Computed values

* CdAl2Cl8 in Pc, no. 7: r2SCAN+rVV10 band gap pressure coefficient 77.2 meV/GPa, theoretical volume deformation potential of the band gap a_V -1.03 eV, theoretical V(∂E_g^dir/∂V) -1.03 eV, hydrostatic bulk modulus 13.3 GPa
* La4PtAg3 in P4/mmm, no. 123: r²SCAN absorption cross section per particle volume (C_abs/V) for a small sphere immersed in water, 400 to 700 nm 25 μm²/μm³, absorption cross section per particle volume (C_abs/V) for a small sphere immersed in water, 700 to 1350 nm 8.5 μm²/μm³